Q: What does GGA-PBEsol give for a Ga atom occupying a Ge lattice site (next to 4 Au and 4 Hf) in tetragonal HfZrAu2Ge4 [#99] (1 in every 16 substituted)?
A: The density of states within about 0.4 eV of the Fermi energy is 0.438 states/eV per atom.

Task: estimate the GGA-PBEsol result for a Pd atom occupying a Fe lattice site (site 4 of 4) in cubic Fe13Ge3 [#221] (3.85% Pd doping).
Answer: density of states within about 0.4 eV of the Fermi energy 0.869 states/eV per atom, spin polarisation in the vicinity of the Fermi level -4.27 %, net spin magnetic moment per cell 49.26 Bohr magnetons and maximum spin magnetic moment on a single atom 2.535 Bohr magnetons

Q: What does GGA-PBEsol give for a Pt atom occupying a Rh lattice site (next to 10 Ir and 2 Rh) in orthorhombic Ir5Rh3 [#65] (1 in every 12 substituted)?
A: The density of states within about 0.4 eV of the Fermi energy is 1.086 states/eV per atom.

Q: What does r²SCAN+D3(BJ) give for Y5AgCu2 [I4/mcm]?
A: The density of states within about 0.4 eV of the Fermi energy is 1.088 states/eV per atom.

Q: What does r²SCAN+rVV10 give for an In atom occupying a Pt lattice site in 1T-platinum ditelluride (1 in every 9 substituted) (remark: doubtful: it relaxed to a cell whose proportions differ from the given one's by over 8%)?
A: The density of states within about 0.4 eV of the Fermi energy is 0.381 states/eV per atom.

Q: What does r²SCAN give for orthorhombic Pd3Ni5 [#65]?
A: The density of states within about 0.4 eV of the Fermi energy is 1.165 states/eV per atom, the spin polarisation in the vicinity of the Fermi level is -75.02 % and the maximum spin magnetic moment on a single atom is 0.881 Bohr magnetons.

Q: What does r²SCAN give for monoclinic Zr2HfTaC2N2 [#12]?
A: The density of states within about 0.4 eV of the Fermi energy is 0.282 states/eV per atom.

Task: estimate the HSE03 result for Re substituting for W in hexagonal WC [P-6m2] (1 in 18).
Answer: density of states within about 0.4 eV of the Fermi energy 0.090 states/eV per atom

Q: What does GGA-PBEsol give for tetragonal Cr2Pd9Zn [#123] (remark: not the ground state)?
A: The density of states within about 0.4 eV of the Fermi energy is 1.160 states/eV per atom, the spin polarisation in the vicinity of the Fermi level is 39.12 % and the maximum spin magnetic moment on a single atom is 2.704 Bohr magnetons.

Q: What does r²SCAN give for Pd substituting for Nb in Nb3S4 [P63/m] (1 in 12)?
A: The density of states within about 0.4 eV of the Fermi energy is 0.379 states/eV per atom.

Q: What does HISS give for a neutral Te-on-Ge antisite in monoclinic La4GePTe2 [#10] (32 atoms/cell)?
A: The density of states within about 0.4 eV of the Fermi energy is 0.309 states/eV per atom.

Task: estimate the GGA-PBEsol result for orthorhombic Au8CuIn2 [#71].
Answer: density of states within about 0.4 eV of the Fermi energy 0.323 states/eV per atom

Task: estimate the HSE result for Pd14InSb [P4/mmm].
Answer: density of states within about 0.4 eV of the Fermi energy 0.706 states/eV per atom

Q: What does r²SCAN+rVV10 give for orthorhombic SrFe2In3 [#63] (remark: not the ground state)?
A: The density of states within about 0.4 eV of the Fermi energy is 0.620 states/eV per atom, the spin polarisation in the vicinity of the Fermi level is -43.28 % and the maximum spin magnetic moment on a single atom is 2.844 Bohr magnetons.

Q: What does GGA-PBEsol give for an Ir atom occupying a Co lattice site (site 2 of 4) in hexagonal Co3Pd2 [#187] (5.56% Ir doping)?
A: The density of states within about 0.4 eV of the Fermi energy is 1.140 states/eV per atom, the spin polarisation in the vicinity of the Fermi level is -43.96 %, the net spin magnetic moment per cell is 33.48 Bohr magnetons and the maximum spin magnetic moment on a single atom is 2.027 Bohr magnetons.

Task: estimate the r²SCAN result for monoclinic Cr3Ga4 [#12].
Answer: density of states within about 0.4 eV of the Fermi energy 0.658 states/eV per atom